crystal  system  functional  remark  isotropic component of the ¹⁷⁷Hf hyperfine tensor [MHz]  ¹⁷⁷Hf dipolar HFC A_dip (A∥ = A_iso + 2A_dip) [MHz]
baddeleyite-type hafnium dioxide  La–F complex (La_Hf–F_O), charge +1, spin 1/2, on the O site with 3 Hf at a mean 2.08 Å, about C1 symmetry, nucleus: Hf with 7 O at 2.02 to 2.28 Å, 3.92 Å from the atom with the most spin  hybrid DFT (HSE06)  the isotropic part lacks core polarization  4.01  3.29